Simulation summary

r2SCAN predicts that Au6Ge2Bi (C2/m, No. 12) has a spectral width of the hyperbolic regime of 0.00 eV and an average interband ε₂ between 800 and 2500 nm of 63. r²SCAN+rVV10 predicts that La5SiTe4 (I4/m, No. 87) has a spectral width of the hyperbolic regime of 0.00 eV and an average interband ε₂ between 800 and 2500 nm of 2.9.